{"compound": "Al2GaIn3N6", "space_group": "R3, rhombohedral", "system": "B on the Ga site (B(Ga)), site fraction 1/4", "method": "MACE-MPA-0+D3(BJ) (machine-learned potential)", "energy of substitution [eV]": 1.62}
{"compound": "Pd3Te2", "space_group": "Cmcm, orthorhombic", "system": "Pt on the Pd site (Pt(Pd)) (9-fold site), x_Pt = 8.33%", "method": "PBEsol", "DOS within ~0.4 eV of EF [states/eV per atom]": 0.532}
{"compound": "CdI2-type Br2Co", "system": "two-dimensional (2D) nanosheet, 4-layer slab", "method": "r²SCAN+rVV10", "valence band maximum below the vacuum level [eV]": 6.64}
{"compound": "Fe4Ga4HfIr4Ti2Zr", "space_group": "I-42m, tetragonal", "method": "AM05", "DOS within ~0.4 eV of EF [states/eV per atom]": 0.367}
{"compound": "ZrNi2Si", "space_group": "P63/mmc", "method": "PBEsol", "bulk modulus B [GPa]": 190}
{"compound": "AuFePt2(110) slab", "space_group": "P4/mmm, tetragonal", "system": "5.9 Å slab", "method": "v2-sregTM", "net spin moment [μB/atom]": 1.02}
{"compound": "AsGa3In3Sb5", "space_group": "Cm, monoclinic", "system": "neutral As-on-Ga antisite defect (As(Ga)) (next to 1 As and 3 Sb), 36 atoms/cell", "method": "r²SCAN", "average nearest-neighbor outward relaxation at the defect site [Å]": 0.111, "max. displacement of host atoms [Å]": 0.193}
{"compound": "Al2In2NP3", "space_group": "Cm, monoclinic", "method": "r²SCAN", "average volume per atom [Å3/atom]": 20.4}
{"compound": "NOP", "space_group": "Cc, monoclinic", "system": "As on the N site (As(N)), x_As = 25%", "method": "HSE06", "computed maximum bandgap in the neighbourhood of the Fermi energy [eV]": 3.915, "computed energy of the lowest unoccupied state relative to the highest occupied state [eV]": 3.915}
{"compound": "InMg4Pd3", "space_group": "P4/mmm, tetragonal", "system": "neutral Mg-on-In antisite defect (Mg(In)), 32-atom supercell, referenced to the pure elements", "method": "r²SCAN", "formation energy [eV]": 0.25}
{"compound": "TiVSn", "space_group": "I4/mmm", "method": "PBEsol", "average volume per atom [Å3/atom]": 17.3}
{"compound": "Al9CaIr2", "space_group": "P6/mmm, hexagonal", "method": "MACE-MPA-0 (machine-learned potential)", "E_form [eV/atom]": -0.47}
{"compound": "Co2AgCu", "space_group": "R3m", "system": "(11-20) surface, 5.2 Å film", "method": "HSE06", "DOS within ~0.2 eV of EF [states/eV per atom]": 0.199, "spin polarization P close to the Fermi level [%]": 19.33, "largest local spin magnetic moment μ_spin [μB]": 2.206}
{"compound": "Ca2Co4Ge3P", "space_group": "P4mm", "system": "neutral Co vacancy (next to 4 Ge), 40-atom cell", "method": "PBEsol", "DOS within ~0.4 eV of EF [states/eV per atom]": 0.633, "spin polarization P close to the Fermi level [%]": 5.14, "total spin magnetic moment of the cell [μB]": 1.344, "largest local spin magnetic moment μ_spin [μB]": 0.200}
{"compound": "As2BaHf(11-20) slab", "space_group": "R-3m, rhombohedral", "system": "8.0 Å slab", "method": "r²SCAN", "valence band maximum below the vacuum level [eV]": 3.47}
{"compound": "Br2CY2", "space_group": "R-3m, rhombohedral", "system": "two-dimensional (2D) nanosheet, 3-layer slab", "method": "LDA", "conduction band minimum below the vacuum level [eV]": 5.11}